{"formula": "CoNi3F4Br4", "sg": "Cm", "xc": "HSE06 hybrid DFT", "remark": "not the ground state; doubtful: it includes the strain energy of another functional's geometry", "energy of mixing from CoFBr and NiFBr in the P21/m structure [meV/atom]": 0.859}